DFT results

Task: estimate the optB88-vdW//rev-vdW-DF2 result for MoO2(acac)2 adsorbed on Mo(110) precovered with 5.7 CH3 per nm² (1.75 nm² cell, acac: acetylacetonate) (remark: the same calculation in rev-vdW-DF2 missed its lab check on clean surfaces; an adsorbed state may be short-lived).
Answer: change in adsorption energy relative to the clean surface (positive = weaker binding) 1.80 eV

Q: What does PBEsol on HSE06 geometries give for Li on Ga's site next to N on O's site in beta-Ga2O3 (C2/m) (charge 0, spin 1/2, on the O site with 3 Ga at a mean 1.91 Å and the Ga site with 6 O at a mean 2.00 Å, about C1 symmetry, nucleus: Ga with 5 O at 1.94 to 2.03 Å and 1 N at 2.11 Å, 2.11 Å from the atom with the most spin) (remark: the isotropic part lacks core polarization)?
A: The A$_{iso}$(⁶⁹Ga) is -50.2 MHz and the dipolar hyperfine coupling T(⁶⁹Ga) (A∥ = A$_{iso}$ + 2T) is 1.36 MHz.

Task: estimate the r2SCAN on r2SCAN+rVV10 geometries result for intact adsorbed H2Se on hydroxylated m-HfO$_{2}$(-111) slab with 2.3 singly coordinated and 2.3 bridge-bonded OH groups per nm² of surface (adsorption density 0.76 nm⁻²) (remark: at best metastable, as a reacted form is lower).
Answer: ΔVL on adsorption with respect to the adsorbate-free substrate -0.19 eV

Q: What does RPBE give for N diffusion along the Σ13 (320)[001] symmetric tilt grain boundary in fcc Cu (remark: the same calculation in r2SCAN missed its lab check)?
A: The activation energy Q for diffusion parallel to [001], incl. any defect formation is 0.53 eV, the activation energy Q for diffusion parallel to [2-30], incl. any defect formation is 1.13 eV, the activation energy in the easiest direction minus the bulk value is -0.33 eV and the effective boundary activation energy with segregation, Q$_{gb}$ + E$_{seg}$, minus the bulk activation energy (lowest-Q direction) is -0.92 eV.

Task: estimate the r2SCAN+rVV10 result for the ligand transfer O* + CF4 → O-CF3* + F*, which hands F to a top Mg atom (originally bonded to 5 O) on clean MgO(100) surface (1.41 nm² slab cell) (remark: not checked against measurements).
Answer: reactant adsorption energy before reaction (negative means binding) -0.27 eV and reaction energy ΔE$_{r}$ from the isolated reactants to the product -0.64 eV

Task: estimate the PBE0-D3(BJ)//ωB97X-D3(BJ) result for the gas-phase formation of TiH$_{2}$I$_{2}$ and HI from TiHI$_{3}$ and H$_{2}$ by protonolysis (remark: the same calculation in ωB97M-V missed its lab check on transition metals' reaction enthalpies).
Answer: ΔH$_{rxn}$ at 298 K 181.4 kJ/mol

Task: estimate the HISS result for an O vacancy with added H near the interface of SiO2 on the polar faces of GaN (2.5 Å into the amorphous SiO2 from interface 1, the Ga face, (0001), of GaN against SiO2) (remark: one site in one model; the passivant doesn't stay bonded at the defect; the same calculation in HSE06 missed its lab check).
Answer: E$_{t}$ − E$_{v}$ (+1/-1), GaN 3.01 eV

Task: estimate the DD-r2SCAN result for a vacancy–vacancy defect pair (v$_{\mathrm{O}}$–v$_{\mathrm{Si}}$) in alpha-quartz silica (P3$_{2}$21) (ground-state structure at each charge state q) (remark: depends on the cell's size; not checked against measurements).
Answer: relaxation volume for q = -2, E$_{F}$ at the VBM -77.0 Å³, relaxation volume in charge state -2 with the Fermi level at the conduction band minimum -118.4 Å³, biaxial strain coefficient of the formation energy ((001) plane, tensile strain positive) in charge state -2, Fermi energy at the valence-band maximum 340 meV/%, strain derivative of the defect formation energy for uniaxial stress along [100] (tensile strain positive), charge state -2, E$_{F}$ at the VBM, minimum over defect orientations -24 meV/% and maximum strain derivative of the defect formation energy over orientations, uniaxial tension along [100], charge state -2, Fermi level at the VBM 388 meV/%

Task: estimate the HSE06 on r2SCAN geometries result for an O atom (bonded to 1 In and 2 Ga; 3.61 Å from the defect) at interstitial H (charge +1; as a hydroxyl; nearest metals Ga at 2.3 Å, Zn at 2.4 Å, Zn at 2.5 Å, Zn at 2.7 Å and Ga at 2.9 Å) in a-In–Ga–Zn–O with cation ratio In:Ga:Zn = 1:3:2 (remark: such values missed their lab check; a learned potential made the glass; includes a lasting rearrangement of the glass).
Answer: ¹⁷O quadrupole coupling C_Q (eQV_zz/h) 5.24 MHz

Q: What does HISS give for Sc on Si's site next to interstitial C in 4H-SiC (P63mc) (on the quasi-cubic site of Si, net spin 0 μB at charge -1 and 1 μB at charge -2) (remark: such barriers missed their lab check, and real ones can be far lower)?
A: The classical electron capture barrier at charge -1 from the configuration coordinate diagram is 0.01 eV and the Marcus-theory energy barrier to electron capture, initial charge -1 is 0.00 eV.

Task: estimate the r2SCAN+rVV10 result for an unsupported GaN(100) film (NaCl structure, Fm-3m, 8 cation layers) (2×2 slab model with a 36 Å² cross section, 2 H$_{2}$O added to each of its two faces) (remark: not checked against measurements).
Answer: parent-phase energy above bulk wurtzite (P63mc) 867.8 meV per cation

Task: estimate the RPBE ΔSCF on r2SCAN+rVV10 geometries result for an N atom (in C6H12NSi2; bonded to 2 Si, and to 3 Ti of the surface) of reacted SiMe3(NHSiMe3) (split into C6H12NSi2 (on Ti) and 7 × H (on Ti)) on bare Ti(0001) (coverage 0.84 per nm²) (remark: not checked against measurements; other products may be lower).
Answer: core-level N 1s binding-energy shift (relative to N bonded to H and 2 Si in gaseous SiMe3(NHSiMe3), after adding the adsorbate-free surface's work function) -1.39 eV

Q: What does PBEsol on rescaled r2SCAN geometries give for a substrate-free layer, 1.91 nm thick, parallel to the (110) plane of cubic ScAl (Pm-3m) (conduction along [1-10] at 300 K, 8 atomic planes thick) (remark: not checked against measurements)?
A: The ballistic electrical conductance per unit width with a rigid -0.2 eV shift of the Fermi level is 8.73 G₀/nm, the ballistic electrical conductance per unit width with a rigid -0.1 eV shift of the Fermi level is 9.20 G₀/nm, the ballistic electrical conductance per unit width with a rigid +0.1 eV shift of the Fermi level is 9.15 G₀/nm and the ballistic electrical conductance per unit width with a rigid +0.2 eV shift of the Fermi level is 10.3 G₀/nm.

Q: What does HSE06-D3(BJ)//r2SCAN+rVV10 give for the reaction Mg(C5H5)2(g) + NH2* → NH(MgC5H5)* + C5H6(g) (exchange with a surface group; the two bonds swap partners) at a surface In atom on otherwise clean InN(10-10) surface (neighbouring N site occupied by H, cell area 1.61 nm²) (remark: not checked against measurements; a higher saddle may lie on the way; a lower path may exist; the saddle covers only a later part of the step; the saddle covers only part of the step; the surface rearranged as it relaxed)?
A: The reverse activation energy from the adsorbed products is 1.41 eV.

Q: What does DFT (r2SCAN) give for a Si dangling bond (backed by three Si) near the interface of SiO2 on Si(001) (model 3) (0.8 Å into the Si from interface 2, total charge 0, reaction: Si• + HCl → Si-Cl + H) (remark: one path at one site in one model; the released atom ends up bonded, not free; may include a change elsewhere in the stack; not checked against measurements)?
A: The E$_{TS}$ − E(DB⁰) − E(HCl, gas) is 1.33 eV and the relative energy of the final state (zero: separated neutral dangling bond and HCl gas molecule) is 0.22 eV.

Q: What does harmonic transition-state theory on optB88-vdW//rev-vdW-DF2 give for the reaction acac* → CH3C(O)CHC(CH2)O* + H* on Al/Cu-terminated θ-CuAl2(101) (acac: acetylacetonate) (remark: the same calculation in rev-vdW-DF2 missed its lab check on barriers)?
A: The log10 of the rate constant of the forward reaction in s⁻¹ at 200 °C is 2.5, the log10 of the rate constant of the forward reaction in s⁻¹ at 300 °C is 4.1, the log10 of the rate constant of the forward reaction in s⁻¹ at 400 °C is 5.3 and the common logarithm of the rate constant of the back reaction in s⁻¹ per site, at 300 °C and unit coverages is 6.0.

Task: estimate the DD-RSH-CAM result for Zn on In's site in InAl3As4 (P-43m) (an ordered alloy).
Answer: shortest Zn–As bond length, q = -1 2.48 angstrom and magnitude of the Zn displacement from its lattice site for defect charge -1 0.00 angstrom

Q: What does r2SCAN+rVV10 give for a surface Si atom (bonded to 3 N, and to C of the adsorbate; 0.2 Å below the adsorbate-free surface's top heavy atom; one of 3 alike) beside reacted AlEt3 (split into Al (on N) and 3 × C2H5 (on Si)) on pristine β-Si$_{3}$N$_{4}$(0001) (adsorption density 0.67 nm⁻²) (remark: the surface is metastable, as it has a lower form; other products may be lower)?
A: The smallest bond length d(Si–N) is 1.73 angstrom, the longest Si–N bond is 1.79 angstrom and the substrate–adsorbate bond distance d(Si–C) is 1.88 angstrom.

Q: What does r2SCAN+rVV10 give for Mo-substitutional Te in freestanding ML 2H-MoTe$_{2}$ (remark: such values missed their lab check)?
A: The E(+1/0) - E$_{VBM}$ is 0.05 eV.

Task: estimate the hybrid DFT (HSE06) result for an O vacancy with added NH near the interface of monoclinic HfO2(001) on amorphous SiO2 (0.7 Å into the monoclinic HfO2 from interface 1) (remark: one site in one model; the passivant doesn't stay bonded at the defect; this method missed its lab check).
Answer: A$_{iso}$(14N) of the atom with the highest spin population, q = +3 32.8 MHz

Task: estimate the DFT (r2SCAN) result for β-Ga$_{2}$O$_{3}$:As (C2/m) with [As] = 3.2×10²¹ cm⁻³ (8.33% of the Ga sites) (neutral dopant in a periodic supercell, site coordinated by 6 O, undoped r2SCAN lattice parameters, C$_{s}$ site symmetry, without SOC) (remark: not checked against measurements; one dopant per cell can't show mixed charge states).
Answer: number of free carriers each dopant contributes to the host bands 0.00

Task: estimate the r2SCAN molecular dynamics result for the recoil ejection of SiH from the surface of HBr/Si(100) at a coverage of 0.8 HBr per nm² (starting from the clean p(2×2) buckled-dimer surface) (8.174 eV center-of-mass recoil of SiH along the outward normal, with its Si atom 2.02 Å below the highest atom and 3 Si-Si bonds to the substrate, cell area 1.18 nm², T = 0 K, one trajectory).
Answer: attractive force drawing SiH back to the surface after 100.93 fs 0.43 eV/Å, attractive force drawing SiH back to the surface after 127.48 fs 0.38 eV/Å, attractive force drawing SiH back to the surface after 161.19 fs 0.12 eV/Å, attractive force drawing SiH back to the surface after 198.42 fs 0.39 eV/Å and attractive force drawing SiH back to the surface after 260.73 fs 0.13 eV/Å

Q: What does HSE06 on r2SCAN geometries give for an O atom (bonded to 3 In; 2.63 Å from the defect) at an O vacancy with one H 2.7 Å away (charge -1; as H on metal; the missing O was bonded to 2 In and 1 Zn; the metals nearest to the vacant site are Zn at 1.7 Å, In at 1.7 Å, In at 2.3 Å, Zn at 3.2 Å and In at 3.3 Å) in underdense amorphous InGaZnO$_{4}$ of density 5.53 g/cm³ (remark: such values missed their lab check; a learned potential made the glass; metals trap two of the electrons, and in HSE06 such forms are almost never as stable as charge +1; the sign means little, as η is near 1)?
A: The ¹⁷O quadrupole coupling C_Q (eQV_zz/h) is 3.63 MHz.

Task: estimate the B3LYP-D4/C-PCM with no outer waters result for [Hg(C$_{3}$H$_{4}$N$_{2}$)$_{2}$(H$_{2}$O)$_{2}$]2+ in water (distorted seesaw, singlet, ligand bound by 2 ring N, protonated at ring N ×2; ligand, in any protonation state: pyrazole).
Answer: largest harmonic vibrational wave number ν̃ 3842 cm⁻¹